1. reaction B2* → 2 B* on Si-terminated C54-TiSi2(111): rev-vdW-DF2 (remark: the saddle has no imaginary mode on a rigid slab; the surface itself rearranges; the barrier may be too low, as DFT didn't follow the whole path) breaking B–B bond length in the transition state 2.61 Å, transition-state net Bader charge of the adsorbate -3.17 e, ZPE correction to the forward barrier -0.04 eV
2. cleavage of boron from surface-bound BBB, with B2 and B both staying adsorbed, on CoSi2(111) terminated by silicon: rev-vdW-DF2 (remark: the saddle has no imaginary mode on a rigid slab; the surface itself rearranges; a lower path, on which other bonds change too, may exist) breaking B–B bond length in the transition state 2.20 Å, transition-state net Bader charge of the adsorbate -2.42 e, ZPE correction to the forward barrier 0.00 eV
3. elementary step BBB* + * → B2* + B* on Ru(0001): rev-vdW-DF2 breaking B–B bond length in the transition state 2.13 Å, transition-state imaginary-mode wavenumber with immobile slab atoms, sign dropped 252 cm^-1, transition-state net Bader charge of the adsorbate -0.04 e, ZPE correction to the forward barrier -0.04 eV
4. cleavage of boron from surface-bound BBB, with B2 and B both staying adsorbed, on Al3Ti(110) terminated by aluminum: rev-vdW-DF2 (remark: the saddle has no imaginary mode on a rigid slab) breaking B–B bond length in the transition state 2.32 Å, transition-state net Bader charge of the adsorbate -5.45 e, ZPE correction to the forward barrier -0.04 eV